With r2SCAN+rVV10, we obtain for La2YInO (P4/mmm) an indium electric field gradient (Vzz) of -4.29 ×10²¹ V/m², an EFG asymmetry parameter η at the In site of 0.00, an In quadrupolar coupling constant CQ (absolute value) of 80.0 MHz, a highest NQR transition frequency for In of 13.3 MHz, an oxygen electric field gradient (Vzz) of 0.67 ×10²¹ V/m² and an EFG asymmetry parameter η at the O site of 0.00.
Calculations on CeMgAg (P-62m) with r²SCAN yield an elastic constant C11 of 68.1 GPa, an elastic constant C12 of 34.3 GPa, an elastic constant C13 of 45.1 GPa, an elastic constant C33 of 61.3 GPa and an elastic constant C44 of 26.5 GPa.